Task: estimate the r2SCAN+rVV10 result for an isolated slab with 5 metal-atom layers built from bulk P21/c HfO<sub>2</sub> in the (111) orientation (3 HCl adsorbed on each surface per 49 Å² cell) (remark: not checked against measurements).
Answer: mean bond length in cation layer 1 (counted from the surface, mean of both faces) 2.163 Å, mean bond length in cation layer 2 (counted from the surface, mean of both faces) 2.122 Å and mean bond length in cation layer 3 (counted from the surface, mean of both faces) 2.124 Å